Calculated properties

Formula; System; Functional; Remark; Overall mean magnitude of the ⁶⁷Zn NMR quadrupolar coupling C_Q [MHz]; Mean absolute ⁶⁷Zn quadrupolar coupling constant C_Q over the 38 sites coordinated by 4 O atoms [MHz]; Mean absolute ⁶⁷Zn quadrupolar coupling constant C_Q over the 15 sites coordinated by 5 O atoms [MHz]
amorphous In-Zn oxide (In:Zn = 1:3); 54 Zn atoms, defect-free, quenched sample 2; HSE06 on r2SCAN geometries; "such values missed their lab check; a learned potential made the glass"; 20.2; 19.8; 19.6